DFT results

PBEsol run on asymmetric Σ17 (1 -5 5)/(-7 -1 1) boundary between fluorite CoSi2 grains misoriented by 61.9° with oxygen in interstitial boundary sites, site no. 11 of 77 in order of increasing energy from a machine-learning potential, 0.99 solutes per nm² (remark: not checked against measurements; may depend on the cell's size) finished: segregation energy (segregated site minus most favorable site in bulk CoSi2) = -0.35 eV